W2MoS6 (Cm), nanosheet, layer count 1
functional: PBE
remark: doubtful: it includes the strain energy of another functional's geometry
formation energy: -0.86 eV/atom

CaFe2PAs (I4mm)
functional: PBEsol
remark: doubtful: it includes the strain energy of another functional's geometry
formation energy: -0.76 eV/atom

Ga4AlB3N4As4 (P3m1)
functional: PBEsol
formation energy: -0.23 eV/atom

GeSb2Se2Te2 (R3m), nanosheet, layer count 1
functional: rev-vdW-DF2
formation energy: -0.12 eV/atom